Computed values

crystal & system & functional & remark & reaction enthalpy at 298 K [eV] \\
\hline
reaction Ru(C6H6)(chd)(g) + 1/2 O2(g) → Ru(s) + 2 C6H6(g) + H2O(g) & chd: 1,3-cyclohexadiene & ωB97M-V with measured sublimation enthalpies & this method missed its lab check & -3.92 \\